{"compound": "Cd₄OS₃", "space_group": "Pmn2₁, No. 31", "system": "Ag_{Cd} center", "method": "the study of a defect (r2SCAN, against HSE06's band edges, with one trapped carrier's self-interaction removed)", "defect formation energy (DFE) with EF at the center of the band gap, under defect-favoring growth conditions [eV]": 1.68}
{"compound": "MgHg₂Cd₂Se₅", "space_group": "I4̄m2, No. 119", "system": "Beᵢ center", "method": "the study of a defect (r2SCAN+rVV10, against HSE06's band edges)", "defect formation energy (DFE) with EF at the center of the band gap, under defect-favoring growth conditions [eV]": 0.98, "midgap interstitial formation energy E_form relative to the elemental phase [eV]": -0.40}
{"compound": "InAlN2", "space_group": "Pna21", "system": "interstitial Co", "method": "the study of a defect (r2SCAN, against HSE06's band edges)", "defect formation energy (DFE) with EF at the center of the band gap, under defect-favoring growth conditions [eV]": 2.96, "midgap interstitial formation energy E_form relative to the elemental phase [eV]": 2.91}
{"compound": "AgGaTeS", "space_group": "Cc, No. 9", "system": "P_{S} center", "method": "the study of a defect (r2SCAN+rVV10, against HSE06's band edges)", "defect formation energy (DFE) with EF at the center of the band gap, under defect-favoring growth conditions [eV]": 0.54}
{"compound": "2H-SiC", "space_group": "P6₃mc, No. 186", "system": "In_{Si} center", "method": "the study of a defect (r2SCAN, against HSE06's band edges, with one trapped carrier's self-interaction removed)", "defect formation energy (DFE) with EF at the center of the band gap, under defect-favoring growth conditions [eV]": 3.05}
{"compound": "Al₂SiTe", "space_group": "I4̄2d, No. 122", "system": "Brᵢ center", "method": "the study of a defect (r2SCAN, against HSE06's band edges)", "defect formation energy (DFE) with EF at the center of the band gap, under defect-favoring growth conditions [eV]": 3.00, "midgap interstitial formation energy E_form relative to the elemental phase [eV]": 1.13}
{"compound": "β-MgMoO₄", "system": "Siᵢ center", "method": "the study of a defect (r2SCAN, against HSE06's band edges)", "defect formation energy (DFE) with EF at the center of the band gap, under defect-favoring growth conditions [eV]": 2.65, "midgap interstitial formation energy E_form relative to the elemental phase [eV]": -1.78}
{"compound": "B-type Sc2O3", "space_group": "C2/m", "system": "Ni on Sc's site", "method": "the study of a defect (r2SCAN, against HSE06's band edges)", "defect formation energy (DFE) with EF at the center of the band gap, under defect-favoring growth conditions [eV]": 0.00}
{"compound": "α-quartz SiO₂", "system": "Cr_{Si} center", "method": "the study of a defect (r2SCAN, against HSE06's band edges)", "defect formation energy (DFE) with EF at the center of the band gap, under defect-favoring growth conditions [eV]": 1.38}
{"compound": "Cu₄Mo₅O₁₇", "space_group": "P1̄, No. 2", "system": "Ta_{Mo} center", "method": "the study of a defect (r2SCAN, against HSE06's band edges)", "defect formation energy (DFE) with EF at the center of the band gap, under defect-favoring growth conditions [eV]": 0.84}
{"compound": "CuHg₂BSe₄", "space_group": "I4̄, No. 82", "system": "Alᵢ center", "method": "the study of a defect (r2SCAN, against HSE06's band edges)", "defect formation energy (DFE) with EF at the center of the band gap, under defect-favoring growth conditions [eV]": 2.09, "midgap interstitial formation energy E_form relative to the elemental phase [eV]": -0.18}
{"compound": "Pb₂MgO₅", "space_group": "Cmcm, No. 63", "system": "Na_{Mg} center", "method": "the study of a defect (r2SCAN, against HSE06's band edges)", "defect formation energy (DFE) with EF at the center of the band gap, under defect-favoring growth conditions [eV]": 0.43, "E_form (lowest-energy defect site, midgap EF, growth conditions favouring the defect) [eV]": 0.43}
{"compound": "Ba2Si5N8", "space_group": "Pmn21", "system": "interstitial Fe", "method": "the study of a defect (r2SCAN, against HSE06's band edges)", "defect formation energy (DFE) with EF at the center of the band gap, under defect-favoring growth conditions [eV]": 3.85, "midgap interstitial formation energy E_form relative to the elemental phase [eV]": 3.85}
{"compound": "Ag₃SbSe₄", "space_group": "I4̄2m, No. 121", "system": "Hᵢ center", "method": "the study of a defect (r2SCAN, against HSE06's band edges)", "defect formation energy (DFE) with EF at the center of the band gap, under defect-favoring growth conditions [eV]": 1.01}
{"compound": "Cu₆Zn₃Sn₃Se₄S₈", "space_group": "Cm, No. 8", "system": "Ag_{Cu} center", "method": "the study of a defect (r2SCAN, against HSE06's band edges)", "defect formation energy (DFE) with EF at the center of the band gap, under defect-favoring growth conditions [eV]": 0.25}
{"compound": "LN-type ZnTiO₃", "system": "Lu_{Ti} center", "method": "the study of a defect (r2SCAN, against HSE06's band edges, with one trapped carrier's self-interaction removed)", "defect formation energy (DFE) with EF at the center of the band gap, under defect-favoring growth conditions [eV]": 0.81}
{"compound": "ZrSnO3", "space_group": "R-3", "system": "interstitial Mg", "method": "the study of a defect (r2SCAN+rVV10, against HSE06's band edges)", "defect formation energy (DFE) with EF at the center of the band gap, under defect-favoring growth conditions [eV]": 2.42, "midgap interstitial formation energy E_form relative to the elemental phase [eV]": -0.70}
{"compound": "Y₃AlO₆", "space_group": "Cmc2₁, No. 36", "system": "Cuᵢ center", "method": "the study of a defect (r2SCAN, against HSE06's band edges)", "defect formation energy (DFE) with EF at the center of the band gap, under defect-favoring growth conditions [eV]": 3.16, "interstitial incorporation energy of copper from its elemental phase, with the Fermi level at the centre of the band gap [eV]": 3.16}
{"compound": "clinoenstatite (MgSiO₃)", "space_group": "P2₁/c, No. 14", "system": "Alᵢ center", "method": "the study of a defect (r2SCAN, against HSE06's band edges)", "defect formation energy (DFE) with EF at the center of the band gap, under defect-favoring growth conditions [eV]": 2.58, "midgap interstitial formation energy E_form relative to the elemental phase [eV]": 1.15}
{"compound": "polar orthorhombic ZrO₂", "system": "Lu_{Zr} center", "method": "the study of a defect (r2SCAN, against HSE06's band edges, with one trapped carrier's self-interaction removed)", "defect formation energy (DFE) with EF at the center of the band gap, under defect-favoring growth conditions [eV]": -0.20, "E_form (lowest-energy defect site, midgap EF, growth conditions favouring the defect) [eV]": -0.20}
{"compound": "CdAlAsSe", "space_group": "R3m", "system": "Bi on Se's site", "method": "the study of a defect (r2SCAN+rVV10, against HSE06's band edges)", "defect formation energy (DFE) with EF at the center of the band gap, under defect-favoring growth conditions [eV]": 1.79}
{"compound": "BaTi₄O₉", "space_group": "Pmmn, No. 59", "system": "Cuᵢ center", "method": "the study of a defect (r2SCAN, against HSE06's band edges)", "defect formation energy (DFE) with EF at the center of the band gap, under defect-favoring growth conditions [eV]": 0.35, "interstitial incorporation energy of copper from its elemental phase, with the Fermi level at the centre of the band gap [eV]": 0.35}
{"compound": "weberite-type La₃TaO₇", "system": "Beᵢ center", "method": "the study of a defect (r2SCAN, against HSE06's band edges, with one trapped carrier's self-interaction removed)", "defect formation energy (DFE) with EF at the center of the band gap, under defect-favoring growth conditions [eV]": -1.22, "midgap interstitial formation energy E_form relative to the elemental phase [eV]": -2.18}
{"compound": "Ge", "system": "Liᵢ center", "method": "the study of a defect (r2SCAN, against HSE06's band edges)", "defect formation energy (DFE) with EF at the center of the band gap, under defect-favoring growth conditions [eV]": 0.68, "midgap interstitial formation energy E_form relative to the elemental phase [eV]": 0.07}
{"compound": "PrSbO4", "space_group": "P21/c", "system": "interstitial H", "method": "the study of a defect (r2SCAN+rVV10, against HSE06's band edges, with one trapped carrier's self-interaction removed)", "defect formation energy (DFE) with EF at the center of the band gap, under defect-favoring growth conditions [eV]": -0.36}
{"compound": "InAlP₂", "space_group": "P4̄m2, No. 115", "system": "Be_{In} center", "method": "the study of a defect (r2SCAN, against HSE06's band edges)", "defect formation energy (DFE) with EF at the center of the band gap, under defect-favoring growth conditions [eV]": 0.25}
{"compound": "Ag₂CuPSe₄", "space_group": "I4̄, No. 82", "system": "Niᵢ center", "method": "the study of a defect (r2SCAN, against HSE06's band edges)", "defect formation energy (DFE) with EF at the center of the band gap, under defect-favoring growth conditions [eV]": 1.42, "midgap interstitial formation energy E_form relative to the elemental phase [eV]": 0.62}
{"compound": "CdZn₄Te₄Se", "space_group": "Imm2, No. 44", "system": "N_{Se} center", "method": "the study of a defect (r2SCAN+rVV10, against HSE06's band edges)", "defect formation energy (DFE) with EF at the center of the band gap, under defect-favoring growth conditions [eV]": 1.63, "E_form (lowest-energy defect site, midgap EF, growth conditions favouring the defect) [eV]": 1.63}
{"compound": "HgGa₄Sb₄Te", "space_group": "R3m, No. 160", "system": "Pdᵢ center", "method": "the study of a defect (r2SCAN, against HSE06's band edges)", "defect formation energy (DFE) with EF at the center of the band gap, under defect-favoring growth conditions [eV]": 1.53, "midgap interstitial formation energy E_form relative to the elemental phase [eV]": 0.50}
{"compound": "Zn₃TeSe₂", "space_group": "Cc, No. 9", "system": "Feᵢ center", "method": "the study of a defect (r2SCAN+rVV10, against HSE06's band edges)", "defect formation energy (DFE) with EF at the center of the band gap, under defect-favoring growth conditions [eV]": 2.35, "midgap interstitial formation energy E_form relative to the elemental phase [eV]": 2.35}
{"compound": "AlSiCN", "space_group": "P3m1, No. 156", "system": "Liᵢ center", "method": "the study of a defect (r2SCAN, against HSE06's band edges)", "defect formation energy (DFE) with EF at the center of the band gap, under defect-favoring growth conditions [eV]": 1.82, "midgap interstitial formation energy E_form relative to the elemental phase [eV]": 1.65}
{"compound": "SnGe₄Te₄Se", "space_group": "R3m, No. 160", "system": "Tl_{Ge} center", "method": "the study of a defect (r2SCAN, against HSE06's band edges)", "defect formation energy (DFE) with EF at the center of the band gap, under defect-favoring growth conditions [eV]": -0.06}